Computed values

OH adsorbed on the Rh(211) surface precovered with 5.6 × 10^14 Cl atoms/cm², A = 1.07 nm²; rev-vdW-DF2; shortest O-Rh distance (adsorbate O, surface Rh) 2.02 Å; O-H bond length of the adsorbed species 0.98 Å